Compound  System  Functional  Wiberg bond order from Ni to the ligand's phosphoryl O  Smallest WBI between Ni and a coordinated water molecule  Highest Wiberg bond index (WBI) between Ni and a coordinated water molecule
water-solvated [Ni(H2P2O7)(H2O)5] complex  octahedral, triplet, ligand bound by 1 phosphoryl O, protonated at phosphoryl O ×2; ligand, in any protonation state: pyrophosphate  ωB97M-V/SMD//B3LYP-D4 with no outer waters  0.18  0.16  0.17